DFT results

r2SCAN with HSE06 band edges run on ScAlO3 perovskite [Pnma] finished: p-type Fermi-level pinning energy relative to the valence band maximum = 0.73 eV, depth of the n-type pinning level below E_C = 1.07 eV
r2SCAN with HSE06 band edges run on BaMg5As4 [P-3m1] finished: p-type Fermi-level pinning energy relative to the valence band maximum = -0.20 eV, depth of the n-type pinning level below E_C = -0.29 eV
r2SCAN+rVV10 with HSE06 band edges run on AcCl3 (actinium(III) chloride) [#176] (remark: only lower bounds) finished: p-type Fermi-level pinning energy relative to the valence band maximum = 0.55 eV, depth of the n-type pinning level below E_C = -0.13 eV
r2SCAN+rVV10 with HSE06 band edges run on In2MoO10Te2 [#14] finished: p-type Fermi-level pinning energy relative to the valence band maximum = 1.54 eV, depth of the n-type pinning level below E_C = 0.77 eV
r2SCAN with HSE06 band edges run on CdK2O2 [#60] (remark: only lower bounds) finished: p-type Fermi-level pinning energy relative to the valence band maximum = 0.40 eV, depth of the n-type pinning level below E_C = -0.51 eV
r2SCAN+rVV10 with HSE06 band edges run on Ag2CdGeTe3Se [Cm] finished: p-type Fermi-level pinning energy relative to the valence band maximum = 0.06 eV, depth of the n-type pinning level below E_C = 0.18 eV
r2SCAN with HSE06 band edges run on Al4CdAs4Se [#160] finished: p-type Fermi-level pinning energy relative to the valence band maximum = 0.49 eV, depth of the n-type pinning level below E_C = 0.46 eV
r2SCAN with HSE06 band edges run on Hg2AgBS4 [#31] finished: p-type Fermi-level pinning energy relative to the valence band maximum = 0.56 eV, depth of the n-type pinning level below E_C = 0.49 eV
r2SCAN with HSE06 band edges run on OI-hafnium(IV) oxide finished: p-type Fermi-level pinning energy relative to the valence band maximum = 1.10 eV, depth of the n-type pinning level below E_C = 0.12 eV
r2SCAN with HSE06 band edges run on tetragonal double perovskite GaSr2SbO6 finished: p-type Fermi-level pinning energy relative to the valence band maximum = 1.50 eV, depth of the n-type pinning level below E_C = -0.22 eV
r2SCAN with HSE06 band edges run on Ca2SnO4 (dicalcium stannate) [#55] finished: p-type Fermi-level pinning energy relative to the valence band maximum = 1.24 eV, depth of the n-type pinning level below E_C = 0.17 eV
r2SCAN with HSE06 band edges run on Y6TeO12 [R-3] (remark: only lower bounds) finished: p-type Fermi-level pinning energy relative to the valence band maximum = 0.97 eV
r2SCAN with HSE06 band edges run on SrK2P4O12 [#82] (remark: only lower bounds) finished: p-type Fermi-level pinning energy relative to the valence band maximum = 1.78 eV, depth of the n-type pinning level below E_C = 2.60 eV
r2SCAN+rVV10 with HSE06 band edges run on MgGeTe2 [#166] finished: p-type Fermi-level pinning energy relative to the valence band maximum = -0.08 eV, depth of the n-type pinning level below E_C = 0.73 eV
r2SCAN with HSE06 band edges run on CrSr2N3 [#2] (remark: only lower bounds) finished: p-type Fermi-level pinning energy relative to the valence band maximum = -0.41 eV, depth of the n-type pinning level below E_C = -0.55 eV
r2SCAN with HSE06 band edges run on Ga2Ca3N4 [#15] finished: p-type Fermi-level pinning energy relative to the valence band maximum = 0.37 eV, depth of the n-type pinning level below E_C = 0.73 eV
r2SCAN with HSE06 band edges run on Ge7Si25 [P1] (remark: only lower bounds) finished: p-type Fermi-level pinning energy relative to the valence band maximum = -1.49 eV, depth of the n-type pinning level below E_C = -0.91 eV
r2SCAN+rVV10 with HSE06 band edges run on AgMg2InSe4 [I-42m] finished: p-type Fermi-level pinning energy relative to the valence band maximum = 0.84 eV, depth of the n-type pinning level below E_C = 0.30 eV
r2SCAN+rVV10 with HSE06 band edges run on stannite SnCdAg2S4 finished: p-type Fermi-level pinning energy relative to the valence band maximum = 0.37 eV, depth of the n-type pinning level below E_C = 0.18 eV
r2SCAN with HSE06 band edges run on BeZn3Se4 [#121] finished: p-type Fermi-level pinning energy relative to the valence band maximum = -0.46 eV, depth of the n-type pinning level below E_C = 0.35 eV
r2SCAN with HSE06 band edges run on BaY2O4 [Pnma] finished: p-type Fermi-level pinning energy relative to the valence band maximum = 0.70 eV, depth of the n-type pinning level below E_C = 0.11 eV
r2SCAN with HSE06 band edges run on TiMg4N4 [#2] finished: p-type Fermi-level pinning energy relative to the valence band maximum = 1.13 eV, depth of the n-type pinning level below E_C = -0.55 eV
r2SCAN with HSE06 band edges run on SrLaGaO4 (strontium lanthanum gallate) [#107] finished: p-type Fermi-level pinning energy relative to the valence band maximum = 1.73 eV, depth of the n-type pinning level below E_C = 1.46 eV
r2SCAN with HSE06 band edges run on LaB3O6 [C2/c] (remark: only lower bounds) finished: p-type Fermi-level pinning energy relative to the valence band maximum = 1.30 eV, depth of the n-type pinning level below E_C = 2.34 eV
r2SCAN with HSE06 band edges run on 4H-germanium finished: p-type Fermi-level pinning energy relative to the valence band maximum = -1.64 eV, depth of the n-type pinning level below E_C = -0.60 eV
r2SCAN with HSE06 band edges run on Ca2Al2O5 [Fmmm] finished: p-type Fermi-level pinning energy relative to the valence band maximum = 0.49 eV, depth of the n-type pinning level below E_C = 0.24 eV
r2SCAN with HSE06 band edges run on Sn3Ba4O10 [#139] finished: p-type Fermi-level pinning energy relative to the valence band maximum = 0.89 eV, depth of the n-type pinning level below E_C = -0.98 eV
r2SCAN with HSE06 band edges run on CuY3GeS7 [#173] finished: p-type Fermi-level pinning energy relative to the valence band maximum = 0.18 eV, depth of the n-type pinning level below E_C = 0.87 eV
r2SCAN with HSE06 band edges run on wolframite-type GaTaO4 [P2/c] finished: p-type Fermi-level pinning energy relative to the valence band maximum = 2.19 eV, depth of the n-type pinning level below E_C = 0.59 eV
r2SCAN with HSE06 band edges run on alpha-SrSiO3 [C2/c] (remark: only lower bounds) finished: p-type Fermi-level pinning energy relative to the valence band maximum = 1.05 eV, depth of the n-type pinning level below E_C = 0.26 eV
r2SCAN+rVV10 with HSE06 band edges run on hexagonal gallium monotelluride finished: p-type Fermi-level pinning energy relative to the valence band maximum = -1.21 eV, depth of the n-type pinning level below E_C = -0.49 eV
r2SCAN with HSE06 band edges run on Mg2InSbN4 [Pmn21] finished: p-type Fermi-level pinning energy relative to the valence band maximum = 1.26 eV, depth of the n-type pinning level below E_C = -0.03 eV